First-principles data

* bcc Mo Σ3 (112)[1-10] symmetric tilt grain boundary containing Y solute, area per solute atom of 0.73 nm²: PBEsol (remark: the same calculation in r2SCAN missed its lab check) segregation energy at the most stable site, relative to a substitutional site in bulk Mo (negative = favorable segregation) -0.15 eV